According to r2SCAN meta-GGA, the (-112) triclinic NaTbP2S6 surface (P-1, no. 2) (terminated by a half layer of S over a half layer of S and S) (remark: 4f levels left out) has an E − E_VBM of occupied surface states of 0.12 eV and a direction-averaged surface stress (tensile positive) of 0.0 N/m.
At the HSE06 hybrid DFT level, W on Mo's site next to interstitial H in 2H-MoS2 (P63/mmc) shows a total magnetization for charge state q = +1 of 0 μB, a total magnetization for charge state q = 0 of 1 μB and a total magnetization for charge state q = -1 of 0 μB.